Computed values

InGa3Se4 [Cm], sheet, 1 layer by HSE06+BSE -> electron–hole binding energy of the lowest direct excitonic state 0.531 eV
Yb2NbAsO8 [I-4m2] by HSE06+BSE -> electron–hole binding energy of the lowest direct excitonic state 0.965 eV, first bright exciton energy EX 5.194 eV, n_BSE(589 nm) 1.991
hafnium tin sulfide (HfSn₂S₆) [P3̄1m], atomically thin sheet, 1-layer slab by HSE06+BSE -> electron–hole binding energy of the lowest direct excitonic state 0.757 eV, first bright exciton energy EX 1.365 eV
Cu2MoSe4 [P-42m], sheet, 1 layer by HSE06+BSE -> electron–hole binding energy of the lowest direct excitonic state 1.070 eV, first bright exciton energy EX 1.466 eV
CoSI [C2/m], atomically thin sheet, 1-layer slab by G0W0+BSE -> electron–hole binding energy of the lowest direct excitonic state 0.409 eV, first bright exciton energy EX 1.058 eV
PbB₂Se₄(100) surface [I422], 3.7 Å slab by HSE06+BSE -> electron–hole binding energy of the lowest direct excitonic state 0.780 eV, first bright exciton energy EX 0.929 eV
CsLiSeO₄ [F4̄3m] by HSE06+BSE -> electron–hole binding energy of the lowest direct excitonic state 2.443 eV, n_BSE(589 nm) 1.631
KSeO4F [P-1] by HSE06+BSE -> electron–hole binding energy of the lowest direct excitonic state 4.401 eV, first bright exciton energy EX 3.392 eV
CaMgTeSO₈ [P3m1] by HSE06+BSE -> electron–hole binding energy of the lowest direct excitonic state 1.912 eV, first bright exciton energy EX 3.594 eV, n_BSE(589 nm) 1.757
zircon-type LuVO4 [I41/amd] by HSE06+BSE (remark: doubtful) -> electron–hole binding energy of the lowest direct excitonic state 1.076 eV
ordered Hf₀.₂₅Zr₀.₇₅Se₂ [R3̄m], atomically thin sheet, 1-layer slab by HSE06+BSE -> electron–hole binding energy of the lowest direct excitonic state 0.427 eV
K₂SiF₂Br₂Cl₂ [Fmmm] by HSE06+BSE -> electron–hole binding energy of the lowest direct excitonic state 1.484 eV, n_BSE(589 nm) 1.771